First-principles data

Q: What does DFT (r2SCAN) give for Ba2BiIr3O12 (space group C2/m)?
A: The average Bader volume of Ba is 26.1 Å3, the average Bader volume of Bi is 15.2 Å3, the average Bader volume of Ir is 11.0 Å3 and the average Bader volume of O is 12.7 Å3.

Q: What does r2SCAN shifted to the HSE06 gap give for Ba4PuN5 (space group I4)?
A: The n(0) is 2.68, the optical dielectric constant is 7.19, the index of refraction n for 589 nm light is 3.27, the Δn(λ → ∞) is 0.230, the Δn at 589 nm is 0.329 and the direct absorption edge (α = 1 μm⁻¹) is 1.99 eV.

Task: estimate the DFT (r2SCAN) result for AgV3O8 (space group C2/m).
Answer: V_zz(Ag) 7.17 ×10²¹ V/m² and asymmetry parameter of the electric field gradient at Ag 0.99

Q: What does DFT (r2SCAN) give for Ag5Zn (space group R-3c)?
A: The density of states at the Fermi level is 0.26 per eV per atom.

Task: estimate the DFT (r2SCAN) result for Sc12Cr5C15 (space group P-62m).
Answer: distance between nearest carbon atoms 1.33 angstrom, shortest Cr–C bond length 1.79 angstrom and shortest Sc–C bond length 2.19 angstrom

Q: What does r2SCAN+rVV10 give for CrVSe5 (space group P2_1/m)?
A: The volume is 20.8 Å³/atom.

Q: What does r2SCAN+rVV10 give for In5Se5Cl (space group P2_1/m)?
A: The E_f is -0.74 eV atom⁻¹.

Q: What does DFT (r2SCAN) give for Co2NiPtAl4 (space group R-3m)?
A: The total DOS at the Fermi energy calculated with SOC is 0.21 per eV per atom and the cohesion energy calculated with SO coupling is 4.87 eV atom⁻¹.

Task: estimate the DFT (r2SCAN) result for Ba3Rh8B6 (space group Fmmm).
Answer: Im ε_inter at ħω = 3 eV 12 and Im ε_inter at ħω = 5 eV 7.7

Task: estimate the DFT (r2SCAN) result for TlCuMnTeSe2 (space group P2_1/m).
Answer: resistivity–mean free path product along the worst axis 66.9 ×10⁻¹⁶ Ω m² and degree of transport spin polarisation 73 %

Task: estimate the r2SCAN+rVV10 shifted to the HSE06 gap result for Rb2HoYS4 (space group P2/m).
Answer: n(0) 2.14, optical dielectric constant 4.60, index of refraction n for 589 nm light 2.24, Δn(λ → ∞) 0.081, Δn at 589 nm 0.102 and Abbe value 16

Task: estimate the r2SCAN+U result for CrRuO4 (space group Cmmm).
Answer: d ln M/d ln V 1.20 and bulk modulus 230 GPa

Q: What does DFT (r2SCAN) give for Na3O(OH) (space group Ima2)?
A: The effective hole mass parallel to a is 2.9 m_0 and the hole mass along the b-axis is 5.0 m_0.

Q: What does DFT (r2SCAN) give for La2FeRhGe4 (space group Amm2)?
A: The volume is 20.4 Å³/atom.

Q: What does DFT (r2SCAN) give for Ba2NiCuP2 (space group P-6m2)?
A: The wavelength of the reflectance dip is 400 nm and the reflectance at the dip minimum is 24 %.

Task: estimate the r2SCAN+rVV10 result for RbCaPuCl6 (space group P-31c).
Answer: DOS effective mass m_d* of the conduction band 15 m_0, 300 K effective density of conduction-band states N_C 1.5e+21 cm⁻³, energy of the next same-spin conduction band above the lowest conduction band 0.00 eV, energy offset to the CBM of the other spin channel 1.65 eV, valence-band density-of-states effective mass 24 m_0 and valence band effective density of states N_v at 300 K 2.9e+21 cm⁻³